Calculated properties

[r2SCAN] a-HfSiO₄ with a crystalline CuNi metal gate, interfacial oxygen 2 nm⁻² (remark: a learned potential made the glass): work function Φ of the detached electrode = 5.388 eV, work of separation W_sep without relaxation = 1.336 J/m^2
[r2SCAN] a-HfSiO₄ with a largely disordered CrHf metal gate, interfacial oxygen 7 nm⁻² (remark: a learned potential made the glass): work function Φ of the detached electrode = 3.711 eV
[r2SCAN] a-HfSiO₄ with a crystalline Zr₃Lu metal gate, interfacial oxygen 4.5 nm⁻² (remark: a learned potential made the glass): work function Φ of the detached electrode = 3.270 eV, work of separation W_sep without relaxation = 2.489 J/m^2
[r2SCAN] a-Al₂O₃ with a crystalline TaTiC₂ metal gate (remark: a learned potential made the glass): work function Φ of the detached electrode = 3.566 eV, work of separation W_sep without relaxation = 1.284 J/m^2
[r2SCAN] CaLu on amorphous HfO2 (remark: a learned potential made the glass): work function Φ of the detached electrode = 2.941 eV, work of separation W_sep without relaxation = 3.466 J/m^2
[r2SCAN] Ru3Pt on amorphous HfO2 (remark: a learned potential made the glass): work function Φ of the detached electrode = 4.731 eV, work of separation W_sep without relaxation = 1.904 J/m^2
[r2SCAN] Cd3Rh on amorphous HfO2 (remark: a learned potential made the glass): work function Φ of the detached electrode = 3.793 eV, work of separation W_sep without relaxation = 0.702 J/m^2
[r2SCAN] crystalline Hf3Nb on amorphous ZrO2 with 2 O/nm² between them (remark: a learned potential made the glass): work function Φ of the detached electrode = 3.907 eV, work of separation W_sep without relaxation = 4.080 J/m^2